DFT results

Within r2SCAN+D3(BJ), the (11-20) surface of InGaP2 (P3m1) (8.0 Å film) is found to have a surface energy γ of 0.78 J/m².

Within DFT-PBE, a (010)-oriented surface of ordered Hf0.5Ti0.5O2 (P21/m) (7.3 Å thick) is found to have a surface energy γ of 0.49 J/m².

A (001)-oriented surface of rock salt silicon carbide (12.2 Å thick) was studied in DFT-PBE, where its surface energy γ equals 1.29 J/m². Measurements on SiC (phase not stated) find a mean surface energy of 2.8 J/m² (ceramic).

ScAl2InO6 (R3) was studied in DFT-PBEsol, where its formation enthalpy equals -2.86 eV/atom.

Within DFT-PBE, Ge_Ga in AlGaNAs (P3m1) (substitution level 1/9) is found to have an electronic DOS in a window of about ±0.4 eV centered on the Fermi energy of 0.145 states/eV per atom.

V_Al^0 (next to 1 N) in Al2Ga4N5P (P3m1) (relative to the pure elements, supercell of 36 atoms) was studied in PET-OMat-S (machine-learned potential), where its formation enthalpy equals 0.87 eV.

TiTaW (Imma) was studied in DFT-PBEsol, where its unit-cell edge length a equals 5.148 Å, its b-axis length equals 5.268 Å and its lattice constant c equals 7.363 Å.

Within HSE06@PBE, the (110) surface of zinc-blende GaP (F-43m) (9.7 Å film) is found to have a calculated lowest direct bandgap of 2.406 eV. Measurements on bulk GaP (zincblende, F-43m) find a smallest direct gap of 2.8 eV (0 K).